Calculated properties

compound, symmetry, method, result
scheelite RaMoO4, -, DFT-r2SCAN, average QTAIM charge of Ra 1.73 e; average QTAIM charge of Mo 2.71 e; average QTAIM charge of O -1.11 e
LaIrCN, "P4/nmm, no. 129", DFT-r2SCAN, average QTAIM charge of La 1.69 e; average QTAIM charge of Ir -0.12 e; average QTAIM charge of C 0.02 e; average QTAIM charge of N -1.59 e